We ran r2SCAN on a neutral Cu-on-Rh antisite (next to 4 Al and 4 Cu) in Rh4CuAl3 (Pmmm) (32-atom cell, from the pure elements) and found that its energy of formation is 0.79 eV.
When a neutral tin vacancy (VSn) (site 1 of 2) in TiSn<sub>4</sub>Se<sub>10</sub> (P-3m1, trigonal) (45-atom cell, chemical potentials of the pure elements) is calculated with r2SCAN+D3(BJ) (remark: doubtful: the cell's symmetry or starting geometry may have kept it from a lower structure), the energy of formation is 5.62 eV.
When a neutral O interstitial in Ru3CuAl4 (P4/mmm) (32-atom cell, from the pure elements) is calculated with SCAN+rVV10 (remark: doubtful: it includes the strain energy of another functional's geometry), the energy of formation is -1.21 eV.
When a neutral oxygen vacancy (VO) in Ag<sub>2</sub>PO<sub>4</sub> (I4/mmm, tetragonal) (28-atom cell, chemical potentials of the pure elements) is calculated with r2SCAN, the energy of formation is 2.18 eV.
When a neutral tantalum vacancy (VTa) (8-fold site) in Ta<sub>8</sub>W (I4/mmm, tetragonal) (27-atom simulation cell, W-rich chemical potentials) is calculated with HSE06 (remark: doubtful: it includes the strain energy of another functional's geometry), the energy of formation is 3.17 eV.
When a neutral lanthanum vacancy (VLa) (next to 4 Ru and 10 Sn) in La<sub>3</sub>Ru<sub>2</sub>Sn<sub>7</sub> (P2/m, monoclinic) (24-atom cell, chemical potentials of the pure elements) is calculated with PET-OMat-S (machine-learned potential), the energy of formation is 3.59 eV.
When a neutral Sn-on-Tl antisite in Tl2Sn2S3 (C2/c) (28-atom cell, from the pure elements) is calculated with PBEsol, the energy of formation is 0.38 eV.
We ran SevenNet-0 (machine-learned potential) on a neutral native silver interstitial (Ag<sub>i</sub>) in Ag<sub>3</sub>VS<sub>3</sub>Se (R3m, rhombohedral) (32-atom cell, chemical potentials of the pure elements) and found that its energy of formation is 0.49 eV.
When neutral copper at an interstitial site (Cu<sub>i</sub>) in Cd<sub>2</sub>Sn<sub>3</sub>ZnO<sub>6</sub> (Cm, monoclinic) (24-atom cell, chemical potentials of the pure elements) is calculated with r2SCAN-L (remark: doubtful: it includes the strain energy of another functional's geometry), the energy of formation is 1.56 eV.
When a neutral tin vacancy (VSn) in ZrSn<sub>2</sub>O<sub>6</sub> (P-31m, trigonal) (27-atom cell, chemical potentials of the pure elements) is calculated with PBEsol, the energy of formation is 11.02 eV.
When a neutral uranium-on-bismuth antisite (UBi) in UBiTe (P4/nmm, tetragonal) (24-atom cell, chemical potentials of the pure elements) is calculated with PBEsol, the energy of formation is 1.10 eV.
When a neutral Mo vacancy in SrMoF6 (Fm-3m) (32-atom cell, from the pure elements) is calculated with r2SCAN+rVV10 (remark: doubtful: the run may have ended in a false, metastable or unconverged electronic or spin state), the energy of formation is 14.32 eV.
When a neutral scandium-on-palladium antisite (ScPd) in Sc<sub>4</sub>PdNi<sub>2</sub>Ag (R-3m, rhombohedral) (32-atom cell, chemical potentials of the pure elements) is calculated with r2SCAN, the energy of formation is 2.89 eV.
When a neutral Ti-on-Rh antisite in Ti2CrRh (P4/mmm) (32-atom cell, from the pure elements) is calculated with PET-OMat-S (machine-learned potential), the energy of formation is 2.01 eV.
We ran MACE-MPA-0 (machine-learned potential) on a neutral arsenic-on-silicon antisite (AsSi) in Ti<sub>2</sub>SiAs<sub>3</sub> (P-4m2, tetragonal) (48-atom cell, chemical potentials of the pure elements) and found that its energy of formation is 0.32 eV.
We ran r2SCAN on a neutral native silicon interstitial (Si<sub>i</sub>) in Ge<sub>5</sub>Si<sub>4</sub>C (Cm, monoclinic) (30-atom cell, chemical potentials of the pure elements) (remark: doubtful: a reported test of magnetic order or of stability may not show what is said of it) and found that its energy of formation is -1.14 eV.
When a neutral gold vacancy (VAu) in Ti<sub>2</sub>MoAu (P4/mmm, tetragonal) (32-atom cell, chemical potentials of the pure elements) is calculated with HSE06 (remark: doubtful: it includes the strain energy of another functional's geometry), the energy of formation is 2.43 eV.
We ran optB88-vdW on a neutral aluminum vacancy (VAl) (site 1 of 3) in GaAl<sub>3</sub>B<sub>2</sub>P<sub>6</sub> (C2, monoclinic) (36-atom cell, chemical potentials of the pure elements) (remark: doubtful: it includes the strain energy of another functional's geometry) and found that its energy of formation is 3.48 eV.
We ran r2SCAN+rVV10 on a neutral Sb vacancy (site 2 of 3) in Ga7As2Sb5 (I-4m2) (28-atom cell, from the pure elements) and found that its energy of formation is 3.17 eV.
When a neutral Si vacancy (next to 4 Ge) in Ge4Si3C3 (Cm) (30-atom cell, from the pure elements) is calculated with HSE06 (remark: doubtful: it includes the strain energy of another functional's geometry), the energy of formation is -0.74 eV.
When a neutral indium-on-yttrium antisite (InY) in Y<sub>2</sub>Cu<sub>3</sub>InGa<sub>4</sub> (P-4m2, tetragonal) (30-atom cell, chemical potentials of the pure elements) is calculated with HSE06 (remark: doubtful: it includes the strain energy of another functional's geometry), the energy of formation is 3.36 eV.
When a neutral O interstitial in La2CdZnAs2O2 (P-4m2) (32-atom cell, from the pure elements) is calculated with r2SCAN, the energy of formation is -1.96 eV.
We ran rev-vdW-DF2 on a neutral platinum-on-aluminum antisite (PtAl) (next to 8 Rh) in Rh<sub>3</sub>PtAl<sub>4</sub> (P4/mmm, tetragonal) (32-atom cell, chemical potentials of the pure elements) (remark: doubtful: it includes the strain energy of another functional's geometry) and found that its energy of formation is 2.53 eV.
We ran r2SCAN on a neutral nitrogen vacancy (VN) in Ga<sub>2</sub>Al<sub>2</sub>NP<sub>3</sub> (R3m, rhombohedral) (32-atom cell, chemical potentials of the pure elements) and found that its energy of formation is 2.56 eV.
We ran PBEsol on a neutral P vacancy (next to 6 Ir and 3 Mg) in MgIrP (P31m) (27-atom cell, from the pure elements) and found that its energy of formation is 0.16 eV.
We ran HSE06 on neutral oxygen at an interstitial site (O<sub>i</sub>) in WMo<sub>8</sub> (I4/mmm, tetragonal) (27-atom simulation cell, W-rich chemical potentials) (remark: doubtful: it includes the strain energy of another functional's geometry) and found that its energy of formation is 0.43 eV.
When a neutral Se vacancy (site 1 of 3) in Hf2Se3Te (C2/m) (24-atom cell, from the pure elements) is calculated with r2SCAN+D3(BJ), the energy of formation is 4.30 eV.
When a neutral Zn-on-Mg antisite in Mg2Zn3Te5 (I-4m2) (30-atom cell, from the pure elements) is calculated with r2SCAN, the energy of formation is 0.96 eV.
We ran PBEsol+D3(BJ) on a neutral Se-on-Sb antisite (next to 1 S) in Sb6S2Se2Te5 (P-1) (30-atom cell, from the pure elements) (remark: doubtful: it includes the strain energy of another functional's geometry) and found that its energy of formation is 1.10 eV.
We ran r2SCAN+rVV10 on a neutral Pb interstitial in K2PbCr2O8 (R-3m) (26-atom cell, from the pure elements) and found that its energy of formation is 4.90 eV.
When a neutral Rb-on-K antisite in RbK2I3 (P-3m1) (24-atom host supercell, chemical potentials taken from the elemental phases) is calculated with PBEsol, the energy of formation is -0.02 eV.
We ran r2SCAN on a neutral silver vacancy (VAg) in Mo<sub>7</sub>Ag (P4/mmm, tetragonal) (32-atom simulation cell, Mo-rich chemical potentials) and found that its energy of formation is 3.43 eV.